Simulation summary

At the DFT-HSE06 level, the (110) face of Au₅Sn₄ in I4/m, No. 87 (film thickness 14.4 Å) shows a calculated band gap of 0.00 eV.
According to DFT-HSE06, a (001) film of Ca4LaSe5 (about 15 Å thick ({100} on the underlying cubic axes)) has a calculated band gap of 0.00 eV.
According to DFT-PBEsol, MgGeSbAs in I212121 has a calculated band gap of 0.29 eV.
According to DFT-r2SCAN, the (010) face of Ba₂CaS₃ in Immm, No. 71 (film thickness 12.3 Å) has a calculated band gap of 2.55 eV.
According to DFT-HSE06, the (110) face of Ca₂Zn₃Ge in Pmc2₁, No. 26 (film thickness 7.6 Å) has a calculated band gap of 0.00 eV.
At the HISS level, the (100) face of RbIn₄I₅ in I4/m, No. 87 (film thickness 10.9 Å) shows a calculated band gap of 2.92 eV.
At the HSEsol level, a film with its surfaces parallel to the (10-11) planes of Au₃SnBi₃ (slab thickness of about 14 Å, indexed in the ordered cell, Bi atoms nearest the surface replaced with Pb) shows a calculated band gap of 0.00 eV.
At the DFT-HSE06 level, the (11-20) face of MgTi₅ in P-6m2, No. 187 (film thickness 7.3 Å) shows a calculated band gap of 0.00 eV.
According to DFT-HSE06, the (100) face of Nb₅Pd₂ in I4/mmm, No. 139 (film thickness 8.2 Å) has a calculated band gap of 0.00 eV.
At the HISS level, the (10-11) surface of CaMg3 in P63/mmc (7.9 Å film) shows a calculated band gap of 0.00 eV.
At the DFT-r2SCAN level, a film with its surfaces parallel to the (100) planes of TiRhSi (thickness t ≈ 12 Å) shows a calculated band gap of 0.00 eV.
According to HSEsol, the (110) face of ordered AgCl₀.₅Br₀.₅ in I-42d, No. 122 (film thickness 8.5 Å) has a calculated band gap of 2.82 eV.
At the DFT-HSE06 level, the (100) face of Pd₈AgZn₂ in C2/m, No. 12 (film thickness 6.5 Å) shows a calculated band gap of 0.00 eV.
According to HISS, the (10-10) face of Zr₂Fe₃Si in P6₃/mmc, No. 194 (film thickness 8.5 Å) has a calculated band gap of 0.00 eV.
According to PBEsol+DMFT, MnFeAl in I4mm, No. 107 has a calculated band gap of 0.00 eV.
According to DFT-HSE06, Nb₂Fe in I4/mcm, No. 140 has a calculated band gap of 0.00 eV.
According to DFT-HSE06, Sn₄PbSe₅S in C2/m, No. 12 has a calculated band gap of 0.00 eV.
At the DFT-HSE06 level, the (100) face of La₄CoTe₂ in I4/mmm, No. 139 (film thickness 4.8 Å) shows a calculated band gap of 0.00 eV.
At the MS0 level, CdInGaSe₂Te₂ in C2, No. 5 shows a calculated band gap of 1.31 eV.
At the DFT-HSE06 level, the (110) face of GaAlGe in F-43m, No. 216 (film thickness 8.8 Å) shows a calculated band gap of 0.00 eV.
According to WC, an ultrathin sheet of ordered GaTe₀.₂₅Se₀.₂₅S₀.₅ has a calculated band gap of 1.46 eV.
According to DFT-HSE06, the (001) face of WRu₁₂ in Im-3, No. 204 (film thickness 7.1 Å) has a calculated band gap of 0.00 eV.
According to DFT-HSE06, a (110) film of Cs2CrF6 (about 13 Å thick, with Br for the outermost F) has a calculated band gap of 0.00 eV.
According to PBEsol+DMFT, Ir₂Co₃NiAl₂ in Pmmm, No. 47 has a calculated band gap of 0.00 eV.